Simulation summary

Crystal, Symmetry, Case, Functional, Mean Fermi velocity vF [×10⁵ m/s]
L12 LuPd3, -, r2SCAN structure, DFT (r2SCAN), 6.71
tetragonal CaPd2Ge2, "I4/mmm, no. 139", r2SCAN structure, DFT (PBEsol), 6.46
Ca5Ag3, I4/mcm, r2SCAN structure, hybrid DFT (HSE06), 5.68
monoclinic LaNiGa, "P21/c, no. 14", "r2SCAN structure, axes a < b < c", LAK, 3.07